Computed values

Q: What does r²SCAN's bands fitted to HSE06's (with spin-orbit coupling) give for N3Sc2Y (space group P-3m1)?
A: The energy gap E_g of the band structure used, at the HSE06+SOC level is 0.89 eV.

Task: estimate the DFT-HSE06 result for lutetium carbodiimide (Lu2(CN2)3) (space group R-3c).
Answer: computed minimum direct band gap 5.49 eV

Q: What does phonons at Γ and the response to a field (r²SCAN) give for Ag2HgSe4Si (space group I-42m)?
A: The zero-frequency dielectric constant ε(0) given to AMSET is 15.8 and the effective polar phonon frequency in energy units is 11 meV.

Task: estimate the DFT-PBEsol result for B6Cr2V3 (space group Cmmm).
Answer: bulk modulus B 305 GPa

Q: What does PBE0 give for LiLa2TaO6 (space group P21/c)?
A: The computed minimum direct band gap is 6.42 eV, the density is 7.20 g/cm³ and the decomposition energy ΔE_d (compound minus competing phases) is 9 meV per atom.

Q: What does r²SCAN, from the Fermi surface give for Ba2BiO4 (space group I4/mmm)?
A: The mean plasma frequency is 2.81 eV.

Task: estimate the HSE06+D3 result for antimony trisulfide (Sb2S3) (space group P21/c).
Answer: computed minimum direct band gap 1.96 eV, density 4.72 g/cm³ and decomposition energy ΔE_d (compound minus competing phases) 43 meV per atom
Experiment gives Sb2S3 (Pnma) a smallest direct gap of 1.72 eV (single crystal, direct, optical absorption). Experiment gives Sb2S3 (stibnite, Pnma) a density of 4.56 g/cm³.

Q: What does DFT-r2SCAN give for CuGd2KS4 (space group Cmcm)?
A: The net magnetization is 0.00 μB/atom.

Q: What does DFT-r2SCAN give for InMoO3 (space group P-1)?
A: The elastic shear modulus is 61 GPa and the modulus of elasticity in tension is 163 GPa.

Task: estimate the DFT-HSE06 result for LuBiO3 (space group R3c).
Answer: computed minimum direct band gap 4.41 eV and computed energy gap including spin-orbit interaction 3.74 eV

Q: What does GW (G0W0@r²SCAN) give for tetracalcium trialuminate (Ca4Al6O13) (space group I-43m)?
A: The computed band-gap energy is 6.75 eV.

Task: estimate the DFT-r2SCAN result for the Nb4Ru(40-1) surface (space group C2/m).
Answer: surface energy per unit area 2.40 J m-2